First-principles data

| Crystal | Case | Functional | Remark | Result |
|---|---|---|---|---|
| gaseous PH2(SH) | name: (sulfanyl)phosphine | binary-encounter-Bethe (BEB) theory on Hartree-Fock orbitals with an ωB97M-V threshold | not checked against measurements | peak electron-impact total ionization cross section (TICS) 8.58 Å²; incident electron energy at maximum ionization cross section 60 eV |
| gaseous SiMe3(NHSiMe3) | name: hexamethyldisilazane (HMDS) | binary-encounter-Bethe (BEB) theory on Hartree-Fock orbitals with an ωB97M-V threshold | not checked against measurements | peak electron-impact total ionization cross section (TICS) 25.7 Å²; incident electron energy at maximum ionization cross section 72 eV |
| gaseous SiEt(OMe) | name: ethyl(methoxo)silicon | binary-encounter-Bethe (BEB) theory on Hartree-Fock orbitals with an ωB97M-V threshold | not checked against measurements | peak electron-impact total ionization cross section (TICS) 13.3 Å²; incident electron energy at maximum ionization cross section 72 eV |
| gaseous LaCl2(SMe) | name: dichloro(methanethiolato)lanthanum | binary-encounter-Bethe (BEB) theory on Hartree-Fock orbitals with an ωB97M-V threshold | not checked against measurements; Hartree-Fock's electronic state may differ from DFT's | peak electron-impact total ionization cross section (TICS) 17.8 Å²; incident electron energy at maximum ionization cross section 67 eV |
| gaseous PtMe2(cod) | name: (1,5-cyclooctadiene)dimethylplatinum | binary-encounter-Bethe (BEB) theory on Hartree-Fock orbitals with an ωB97M-V threshold | not checked against measurements; Hartree-Fock's electronic state may differ from DFT's | peak electron-impact total ionization cross section (TICS) 31.1 Å²; incident electron energy at maximum ionization cross section 75 eV |
| gaseous 4-NCC6H4NH2 | name: 4-aminobenzonitrile | binary-encounter-Bethe (BEB) theory on Hartree-Fock orbitals with an ωB97M-V threshold | - | peak electron-impact total ionization cross section (TICS) 16.7 Å² |
| gaseous Ti(NMe2)(OH) | name: (dimethylamido)(hydroxo)titanium | binary-encounter-Bethe (BEB) theory on Hartree-Fock orbitals with an ωB97M-V threshold | not checked against measurements; Hartree-Fock's electronic state may differ from DFT's | peak electron-impact total ionization cross section (TICS) 13.5 Å²; incident electron energy at maximum ionization cross section 78 eV |
| gaseous SiF3O | name: trifluorosiloxy radical | binary-encounter-Bethe (BEB) theory on Hartree-Fock orbitals with an ωB97M-V threshold | - | peak electron-impact total ionization cross section (TICS) 5.80 Å² |
| gaseous Co(MeCp)2 | name: bis(methylcyclopentadienyl)cobalt | binary-encounter-Bethe (BEB) theory on Hartree-Fock orbitals with an ωB97M-V threshold | not checked against measurements; its ionization threshold is unsure; Hartree-Fock's electronic state may differ from DFT's | peak electron-impact total ionization cross section (TICS) 28.7 Å²; incident electron energy at maximum ionization cross section 80 eV |
| gaseous Hf(MeCp)2Me(OMe) | name: methoxo(methyl)bis(methylcyclopentadienyl)hafnium | binary-encounter-Bethe (BEB) theory on Hartree-Fock orbitals with an ωB97M-V threshold | not checked against measurements; Hartree-Fock's electronic state may differ from DFT's | peak electron-impact total ionization cross section (TICS) 37.8 Å²; incident electron energy at maximum ionization cross section 75 eV |
| gaseous PtO(OH)2 | name: dihydroxooxoplatinum | binary-encounter-Bethe (BEB) theory on Hartree-Fock orbitals with an ωB97M-V threshold | not checked against measurements; Hartree-Fock's electronic state may differ from DFT's | peak electron-impact total ionization cross section (TICS) 9.54 Å²; incident electron energy at maximum ionization cross section 96 eV |
| gaseous PHEt | name: ethylhydridophosphorus | binary-encounter-Bethe (BEB) theory on Hartree-Fock orbitals with an ωB97M-V threshold | not checked against measurements | peak electron-impact total ionization cross section (TICS) 9.64 Å²; incident electron energy at maximum ionization cross section 66 eV |
| gaseous BaCl | name: barium monochloride | binary-encounter-Bethe (BEB) theory on Hartree-Fock orbitals with an ωB97M-V threshold | not checked against measurements; too low, as an outer core shell is left out | peak electron-impact total ionization cross section (TICS) 10.1 Å²; incident electron energy at maximum ionization cross section 38 eV |
| gaseous InMe2(CF3) | name: dimethyl(trifluoromethyl)indium | binary-encounter-Bethe (BEB) theory on Hartree-Fock orbitals with an ωB97M-V threshold | not checked against measurements | peak electron-impact total ionization cross section (TICS) 13.6 Å²; incident electron energy at maximum ionization cross section 92 eV |
| gaseous FeO2 | name: iron dioxide | binary-encounter-Bethe (BEB) theory on Hartree-Fock orbitals with an ωB97M-V threshold | not checked against measurements; its ionization threshold is unsure; Hartree-Fock's electronic state may differ from DFT's; a ground state's spin is unsure | peak electron-impact total ionization cross section (TICS) 5.75 Å²; incident electron energy at maximum ionization cross section 100 eV |
| gaseous V(NMe2)3 | name: tris(dimethylamido)vanadium | binary-encounter-Bethe (BEB) theory on Hartree-Fock orbitals with an ωB97M-V threshold | not checked against measurements; Hartree-Fock's electronic state may differ from DFT's | peak electron-impact total ionization cross section (TICS) 26.9 Å²; incident electron energy at maximum ionization cross section 77 eV |